cleavage of the Pt(CO)(OH2)–CO bond in gas-phase Pt(CO)2(OH2); ωB97M-V//ωB97X-D3(BJ) (remark: not checked against measurements); 0 K bond dissociation energy 0.85 eV
clean (100) surface of TiN, surface Ti atom (bonded to 5 N, and to N of the adsorbate; 0.2 Å below the adsorbate-free surface's top heavy atom) beside reacted trisilylamine (rearranged), coverage 0.86 per nm²; PBEsol ΔSCF on r2SCAN+rVV10 geometries (remark: its lab check passed, but had no case like this; its calibration, in a metal, may not carry over; other products may be lower); EB(Ti 2p3/2) (EF = 0, calibrated to one experimental line) 454.62 eV
low-density a-InGaZnO4 model with ρ = 5.24 g·cm⁻³, O atom (bonded to 2 In and 2 Zn; 3.68 Å from the defect) at an O vacancy holding one H (charge +1; as H on metal; the missing O was bonded to 1 In, 1 Ga and 1 Zn; nearest metals Ga at 1.5 Å, Zn at 2.4 Å, In at 3.3 Å, Zn at 3.4 Å and Zn at 3.4 Å); DFT (r2SCAN) (remark: such values missed their lab check; a learned potential made the glass); electric quadrupole coupling constant C_Q of the O-17 nucleus 2.51 MHz; quadrupolar asymmetry 0.37
gas-phase dissociative electron attachment e⁻ + nBuNH2 → NH2CH2CH2⁻ + C2H5, parent molecule: butylamine; ωB97M-V//ωB97X-D3(BJ) (remark: not checked against measurements); 0 K thermochemical limit for the reaction 3.47 eV